{"formula": "Pt3Ni4", "sg": "#12", "case": "(1 0 0)-oriented surface, 5.3 Å film", "xc": "PBE", "near-Fermi-level density of states (DOS, window half-width ≈ 0.2 eV) [states/eV per atom]": 1.822, "near-E_F spin polarization [%]": -69.19, "maximum local spin moment [Bohr magnetons]": 0.867}